Computed values

| Formula | Space group | System | Functional | Remark | Result |
|---|---|---|---|---|---|
| Ca2MgPd2 | Immm | +0.8% biaxial strain parallel to (001) | r2SCAN | - | N(E) within ~0.2 eV of E_F 0.402 states/eV per atom; elastic strain energy 1.090 meV/atom; mean in-plane stress σ_∥ (positive = tensile) 0.926 GPa |
| VW2CN2 | C2 | under 10 GPa | LDA | - | N(E) within ~0.2 eV of E_F 0.338 states/eV per atom |
| BaTaO3 | Pm-3m | - | r2SCAN | - | N(E) within ~0.2 eV of E_F 0.236 states/eV per atom; ħω_p (directional average) 4.876 eV; (ρλ)_avg over directions 15.11 10⁻¹⁶ Ω m² |
| CaMgAu2Ga | I-4m2 | - | r2SCAN+SOC | - | N(E) within ~0.2 eV of E_F 0.451 states/eV per atom |
| Y3N | R-3c | - | LDA (VWN) | - | N(E) within ~0.2 eV of E_F 1.194 states/eV per atom |
| La2AlPb | Amm2 | - | r2SCAN | - | N(E) within ~0.2 eV of E_F 0.951 states/eV per atom; mean carrier speed at the Fermi energy 2.346 10⁵ m/s |
| HfW2N | P4/nmm | - | OFR2 | - | N(E) within ~0.2 eV of E_F 0.471 states/eV per atom |
| CuGeP2 | I-42d | - | PBEsol | - | N(E) within ~0.2 eV of E_F 0.484 states/eV per atom; Hill shear modulus 19.61 GPa; polycrystalline Young's modulus (Hill) 54.98 GPa; elastic stiffness c11 103.9 GPa; elastic stiffness c12 96.48 GPa; elastic stiffness c13 79.44 GPa |
| GdCuMnGe2 | I-4m2 | -3.6% biaxial strain parallel to (100) | r2SCAN | - | N(E) within ~0.2 eV of E_F 0.403 states/eV per atom; degree of spin polarisation around E_F -36.70 %; largest on-site spin moment 7.188 μB; elastic strain energy 31.52 meV/atom; mean in-plane stress σ_∥ (positive = tensile) -8.330 GPa |
| AgGeSeS2 | C2/m | -1.5% biaxial strain in the (001) plane | rVV10 | - | N(E) within ~0.2 eV of E_F 0.563 states/eV per atom; elastic strain energy 1.673 meV/atom; mean in-plane stress σ_∥ (positive = tensile) -0.736 GPa |
| WTi4 | C2/m | on the lattice of WMo4 | vdW-DF2 | - | N(E) within ~0.2 eV of E_F 1.483 states/eV per atom |
| Al4Se3S2 | C2/m | with the lattice vectors of In4Se3S2 | PBEsol | - | N(E) within ~0.2 eV of E_F 0.272 states/eV per atom |
| MgCu3B | Amm2 | - | PBEsol | - | N(E) within ~0.2 eV of E_F 0.368 states/eV per atom; ħω_p (directional average) 6.337 eV; (ρλ)_avg over directions 9.430 10⁻¹⁶ Ω m² |
| HfMg | P4/nmm | on the lattice of HfCd | HSE06 | - | N(E) within ~0.2 eV of E_F 0.348 states/eV per atom |
| La4Pd2Zn2BC | I4/mmm | - | PBEsol | - | N(E) within ~0.2 eV of E_F 0.660 states/eV per atom |
| CaZn3Al4 | P4/mmm | - | PBEsol | - | N(E) within ~0.2 eV of E_F 0.308 states/eV per atom; Hill shear modulus 39.78 GPa; polycrystalline Young's modulus (Hill) 100.4 GPa; elastic stiffness c11 117.1 GPa; elastic stiffness c12 35.38 GPa; elastic stiffness c13 54.04 GPa |
| Ag2As | P4/nmm | - | HSE06 | - | N(E) within ~0.2 eV of E_F 0.372 states/eV per atom |
| HfAgGa | P-6m2 | - | mBEEF | - | N(E) within ~0.2 eV of E_F 0.520 states/eV per atom; mean carrier speed at the Fermi energy 4.797 10⁵ m/s |
| Zr2Pd4ZnAl | P-3m1 | - | HSEsol | - | N(E) within ~0.2 eV of E_F 0.537 states/eV per atom |
| TiPdGe | P-62m | - | HSE12+SOC | - | N(E) within ~0.2 eV of E_F 0.182 states/eV per atom |
| HfCuPd3Zn | R3m | with the lattice vectors of HfMn3CuZn | PBEsol | - | N(E) within ~0.2 eV of E_F 0.464 states/eV per atom |
| TiMo2 | Cmcm | - | HSE06 | - | N(E) within ~0.2 eV of E_F 0.654 states/eV per atom |
| HfRhCuSi2 | I-4m2 | - | r2SCAN+rVV10 | - | N(E) within ~0.2 eV of E_F 0.413 states/eV per atom |
| TaNbPt3 | Cmcm | - | HSE06 | doubtful | N(E) within ~0.2 eV of E_F 0.456 states/eV per atom |